Simulation summary

Mg2RuH6 (Fm-3m), (111) surface, 11.4 Å film / HSE / distance between the film's outermost nuclei: 9.691 Å / shortest distance between two atoms: 1.668 Å
rhombohedral Ge4C (R-3m), Sb_Ge (site 3 of 4), substituted fraction x = 1/24 / HISS / density of states within about 0.4 eV of the Fermi level: 0.128 states/eV per atom